Computed values

GGA-PBEsol run on Y3BiO6 in R-3 (remark: without LO-TO splitting) finished: maximum zone-center phonon frequency (no LO-TO splitting) = 566 cm^-1
r²SCAN run on Ca3TiAl2O9 in P-3m1 finished: E_form = -3.09 eV per atom
GGA-PBEsol run on Pb3SnSeTe2S in C2 (remark: doubtful: the cells may differ in a second way, such as a distortion that only some of them made, so their differences needn't come from the stated change) finished: relative energy taking the Pmm2 atomic ordering with 46% unlike-species pairs as zero = -0.346 meV per atom
HSE run on HfTi2PdNi3P4 in Pm, at 2 GPa finished: computed E_g = 0.00 eV
ωB97X run on Sn3Br4I2 in P-3m1, +1% equibiaxial strain in (0001) finished: computed smallest valence-to-conduction band gap at the same k-point = 6.515 eV
rev-vdW-DF2 run on Se2S in P21, at 4 GPa finished: volume = 22.0 Å^3/atom
r²SCAN run on Zn2Sn2AsP2Sb in P1 finished: cell length a = 5.874 Å, length of lattice vector b = 5.874 Å, c-axis lattice parameter = 7.179 Å, ρ = 5.146 g/cc, average nearest-neighbor distance ⟨d_NN⟩ = 2.460 Å
HISS run on MnSiN2 in P63/mmc (remark: not the ground state) finished: elastic tensor component C44 = 185.6 GPa, highest spin moment of any atom = 2.884 μB, Poisson's ratio ν_H in the Hill approximation = 0.201, longitudinal sound speed in the polycrystalline material = 10.16 km/s, transverse sound velocity v_t of the polycrystalline aggregate = 6.214 km/s, Debye temperature derived from elastic moduli = 953.3 K